First-principles data

r2SCAN+rVV10, with faces that a learned potential relaxed and DFT didn't run on EuPb2Sb2 (europium lead antimonide) (space group P-3m1), face: (0 0 1) finished: 5 nm particle formation energy from slabs optimized with a machine learning potential rather than DFT = -0.403 eV atom⁻¹